Computed values

* CaMgO8Sc4 [#160], neutral vacancy on the oxygen sublattice (next to 1 Ca, 1 Mg and 2 Sc), supercell size: 28 atoms: r2SCAN meta-GGA mean outward shift of the defect site's first shell of neighbours 0.018 Å, largest shift of a host atom 0.062 Å
* CoNi9Zr2 [#123], neutral vacancy on the cobalt sublattice, supercell size: 48 atoms: r2SCAN meta-GGA mean outward shift of the defect site's first shell of neighbours -0.040 Å, largest shift of a host atom 0.081 Å